Simulation summary

Q: What does DFT (r2SCAN) give for an O atom (bonded to 1 In and 3 Zn; 2.86 Å from the defect) at an O vacancy holding one H (charge +1; as H on metal; the missing O was bonded to 2 In and 2 Zn; nearest metals Zn at 2.0 Å, Zn at 2.0 Å, In at 2.1 Å, Zn at 3.2 Å and Ga at 3.3 Å) in amorphous InGaZnO4 (cooled at 270 K/ps) (remark: such values missed their lab check; a learned potential made the glass; includes a lasting rearrangement of the glass)?
A: The C_Q(¹⁷O) is -3.75 MHz and the η (EFG) is 0.85.